Calculated properties

Q: What does DSH give for MgAl2O4 spinel [Fd-3m] (-3% biaxial strain in the (110) plane)?
A: The calculated minimum direct energy gap is 9.237 eV.

Task: estimate the DD-RSH-CAM result for trigonal Ba$_{3}$OTe$_{2}$ [P$\bar{3}$m1].
Answer: calculated minimum direct energy gap 2.804 eV